Calculated properties

* amorphous SiO2 surface with an OH density of 4.1 nm⁻², reaction [C2H3O2]* + Hf(MeCp)2Me(OMe) → Me* + [C2H3O2]Hf(MeCp)2(OMe) (Hf(MeCp)2Me(OMe) = methoxo(methyl)bis(methylcyclopentadienyl)hafnium) at a full inhibitor layer of acetic acid (bound by AcOH + OH* → C2H3O2* + H2O; 3.4 per nm²), surface cell area 1.45 nm², p = 10 Pa: transition-state theory on r2SCAN+rVV10 (remark: not checked against measurements; an unconfirmed saddle; one patch of a glass that a learned potential made; the separated products may be too high; the slab has a lower form; with estimated vibrations) log10 of the net rate per site in s⁻¹ at 150 °C, for this reaction in the absence of competing ones -15.8, log10 of the net rate per site in s⁻¹ at 250 °C, for this reaction in the absence of competing ones -13.4, log10 of the net rate per site in s⁻¹ at 350 °C, for this reaction in the absence of competing ones -11.7
* bare NiSi(010), in the setting Pnma, whose b is the shortest axis, intact adsorbed SiHMe3, coverage 0.89 per nm²: r2SCAN on r2SCAN+rVV10 geometries (remark: the thin slab distorts; the surface is metastable, as it has a lower form) surface work function in the presence of the adsorbate 4.05 eV
* substrate-free HfO2 film 5 cation layers thick, cut parallel to the (101) plane of the tetragonal P42/nmc crystal, orientation given for a 3.6 × 3.6 × 5.2 Å bulk cell, excess oxygen bound as peroxide, 1 O per 45 Å² cell on each surface: r2SCAN+rVV10 (remark: not checked against measurements) effective CN in cation plane 1, numbered from the surface inward and averaged over both faces 6.2, effective CN in cation plane 2, numbered from the surface inward and averaged over both faces 7.1, effective CN in cation plane 3, numbered from the surface inward and averaged over both faces 7.0
* OH-terminated amorphous InGaZnO4 (6.9 OH nm⁻²), surface Ga atom (bonded to 5 O; 2.1 Å below the adsorbate-free surface's top heavy atom) beside intact adsorbed InCl3, 0.86 nm⁻² coverage: HSE06 ΔSCF on r2SCAN+rVV10 geometries (remark: its lab check passed, but had no case like this; one small patch, and a learned potential made the glass; the surface is metastable, as it has a lower form; partly dissociated, with a bond stretched by over 18%; its calibration, in a metal, may not carry over; a bond of the surface opens) Ga 2p3/2 binding energy (referenced to the vacuum level of the adsorbate-free surface, calibrated to one measured line) 1121.99 eV